Simulation summary

HSE06 gives In$_\text{P}$ in zinc-blende indium phosphide (charge +2, spin 1, about C3v symmetry, nucleus: P with 4 In at 2.54 to 2.59 Å, 3.99 Å from the atom with the most spin, mean of 3 alike) (remark: the ground state is unsure; the isotropic part lacks core polarization) an A$_{iso}$(³¹P) of 23.1 MHz and a ³¹P dipolar HFC A$_{dip}$ (A∥ = A$_{iso}$ + 2A_dip) of 8.36 MHz. PBEsol on HSE06 geometries gives Sb$_\text{Ga}$ in zinc-blende gallium phosphide (charge -1, spin 1/2, about C3v symmetry, nucleus: P with 4 Ga at 2.34 to 2.36 Å, 5.51 Å from the atom with the most spin, mean of 3 alike) (remark: the isotropic part lacks core polarization; in a test radical the isotropic part was over 25% off the all-electron value) an A$_{iso}$(³¹P) of 50.5 MHz and a ³¹P dipolar HFC A$_{dip}$ (A∥ = A$_{iso}$ + 2A_dip) of 2.42 MHz.